{"compound": "IGZO", "space_group": "P2/m", "system": "Zn–Zn defect pair (Zn_Ga–Zn_Ga), Ga and Zn ordered in rows, charge -1, spin 1/2, about Cs symmetry, nucleus: In with 6 O at 2.16 to 2.21 Å, 3.28 Å from the atom with the most spin", "method": "HSE", "CQ(¹¹⁵In) [MHz]": 148, "quadrupole asymmetry parameter": 0.33, "Voronoi atomic spin population ρ [electrons]": -0.002, "s-orbital spin population in the atom's PAW sphere [electrons]": -0.001, "p-orbital spin population in the atom's PAW sphere [electrons]": -0.001}
{"compound": "c-indium(III) oxide", "system": "Mg–F defect pair (Mg_In–F_O), charge +1, spin 1/2, on the In site with 6 O at a mean 2.18 Å, about C1 symmetry, nucleus: In with 6 O at 2.14 to 2.19 Å, 2.19 Å from the atom with the most spin", "method": "HSE", "CQ(¹¹⁵In) [MHz]": -94.5, "quadrupole asymmetry parameter": 0.09, "Voronoi atomic spin population ρ [electrons]": -0.009, "s-orbital spin population in the atom's PAW sphere [electrons]": -0.005, "p-orbital spin population in the atom's PAW sphere [electrons]": -0.007, "atomic d spin population ρd (PAW sphere) [electrons]": -0.001}